First-principles data

DFT-PBEsol run on silicon (001) (clean, 2x1 reconstruction), band of the bend of SiH bonded to three Si (2 modes per cell) at the reacting site after the step SiH2Cl2(g) → SiHCl2* + H* (at the two atoms of one dimer (bare Si and bare Si)), 2.4 nm² surface cell (remark: not checked against measurements; the product may have lower forms; rough, from few k-points) finished: infrared intensity (per cell, summed over both in-plane directions) = 510 km/mol
DFT-PBEsol run on NH2/NH-terminated β-Si3N4(0001) (6.0 NH2 nm⁻², 6.0 NH nm⁻²), band of the bend of CH bonded to two C and Hf (the 5th highest in wavenumber of 5 such; 5 modes per cell) at the reacting site after the step N-H* + Hf(MeCp)2Me(OMe) → N-Hf(MeCp)2(OMe)* + CH4, 1.5 nm² surface cell (remark: not checked against measurements; the product may have lower forms) finished: infrared intensity (per cell, field normal to the surface) = 22 km/mol
r2SCAN+rVV10 run on hydroxylated α-cristobalite SiO2(101) (single silanols, 4.9 OH/nm²), band of the bend of OH bonded to Si (the highest in wavenumber of 3 such; one mode per cell) at the reacting site after the step Mo(CO)6 → Mo(CO)5* + CO, 1.6 nm² surface cell (remark: not checked against measurements; the product may have lower forms) finished: infrared intensity (per cell, field normal to the surface) = 2.6 km/mol